Simulation summary

[r2SCAN] PtCoSr2O6, (100) film, approximately 8 Å thick, with S on the outermost O sites: work function = 6.07 eV
[r2SCAN+rVV10] Al2Ga4Ag2Mg3 in P-3m1, neutral Mg vacancy defect (VMg) (13-fold site), pure-element reservoirs, 44-atom supercell (remark: doubtful: it includes the strain energy of another functional's geometry): formation energy = 1.11 eV
[HSE12s] NaCNS(110) slab in Pnma, thickness t = 9.6 Å (remark: doubtful: it includes the strain energy of another functional's geometry): surface energy = 0.21 J/m2
[HSE06] Bi3PS3 in P21/m: calculated widest gap near the Fermi level = 1.002 eV, calculated gap between filled and empty levels = 1.002 eV
[PBEsol] Cr2GaKO8 in C2/m, N dopant on an O site (NO) (site 1 of 3), 1 out of 24: net spin moment of the cell = 1 μB, largest spin moment on one atom = 0.508 μB
[OFR2] Si5C7 in Pm: calculated widest gap near the Fermi level = 0.557 eV, calculated gap between filled and empty levels = 0.557 eV
[HSE12] Zn7Pt in Fm-3m, Ni dopant on a Pt site (NiPt), 1 out of 4: density of states within about 0.4 eV of the Fermi level = 0.186 states/eV per atom
[optB88-vdW] MnInF3(100) slab in Ama2, thickness t = 8.1 Å (remark: not the ground state): ionization energy = 5.18 eV
[LDA] GaIn4AsSb4(100) slab in Imm2, thickness t = 9.0 Å: electron affinity = 4.22 eV
[PBEsol] InAgCa2, (100) film, approximately 10 Å thick, {110} in cubic notation, with lanthanum replacing the outermost calcium (remark: doubtful): density of states within about 0.2 eV of the Fermi level = 0.761 states/eV per atom
[LDA] InTe in R-3m, sheet, N = 2 layers: hole mass (harmonic mean over directions) = 1.662 m_e
[HSE06] Ti2Zr2C3 in C2/m: density of states within about 0.2 eV of the Fermi level = 0.303 states/eV per atom